an AlAsInP(112̄0) slab [#160] (4.1 Å slab) was studied in HSE06@PBE, where its calculated bandgap equals 2.53 eV.
The (100) surface of Mg3F2Br4 [I4/mmm] (3.9 Å film) was studied in MACE-MPA-0 (machine-learned potential), where its E_surf equals 0.25 J/m².
P₂S₂SeY₄ [#111] was studied in r2SCAN, where its calculated bandgap equals 0.00 eV.
Sb8SeS11 [Pm] was studied in r²SCAN+D3(BJ), where its harmonic mean of the directional hole effective masses equals 0.855 m0.
Within PBE+D4, a neutral vacant antimony site in La₄Sb₃ [#220] (supercell size: 28 atoms, chemical potential limit: La-rich) (remark: doubtful: it includes the strain energy of another functional's geometry) is found to have an energy of formation of 1.29 eV.
Within PBE, an Al₂LaO₆Sc(100) slab [#44] (8.0 Å slab) is found to have an electron affinity of 3.23 eV.
Within AM05, AlGa₂InO₆ [#146] is found to have a ΔH_mix relative to In₃AlO₆ (R3) and Ga₃AlO₆ (R3) of 18.78 meV/atom.
Within PBEsol, Ge₂MgO₆Zn [#15] (remark: doubtful) is found to have a harmonic mean of the directional hole effective masses of 2.349 m0.
The (110) surface of orthorhombic tridymite (SiO2) [C2221] (4.3 Å film) was studied in PBEsol, where its average nearest-neighbor distance equals 1.641 Å, its film thickness (nucleus to nucleus) equals 2.267 Å and its closest atom–atom distance equals 1.623 Å.
A 2D sheet of S₅SeSn₃ [#146] (1L) was studied in PBE, where its calculated bandgap equals 1.40 eV.
Within PBEsol, an anticotunnite dicesium selenide(001) slab (10.7 Å slab) is found to have an electron affinity of 1.15 eV.
Within r²SCAN+D4, a 2D sheet of GaInSe₂ [#156] (1L) is found to have a calculated minimum direct band gap of 2.106 eV.
A neutral Ga interstitial in YIn2GaO6 [R3] (40-atom cell, from the pure elements) was studied in AM05 (remark: doubtful: it includes the strain energy of another functional's geometry), where its energy of formation equals 3.08 eV.
Boron at the silicon position (next to 1 Ge and 3 Si) in GeSi₃ [#63] (1 in every 24 substituted) was studied in PET-OMat-S (machine-learned potential), where its ΔE_sub equals 0.58 eV.
Within r2SCAN, arsenic at the selenium position (site 2 of 2) in Cd₃S₂Se [#156] (with 25% arsenic) is found to have a unit-cell parameter a of 4.195 Å, a lattice parameter c of 20.88 Å, a mean distance between the dopant and its 4 nearest neighbours of 2.668 Å and a relative change in mean atomic volume of -0.203 %.
A film with its surfaces parallel to the (010) planes of ZrO₂ (zirconium(IV) oxide) (~8 Å thick, outermost Zr replaced by Sn) was studied in PBEsol, where its electron affinity equals 4.24 eV.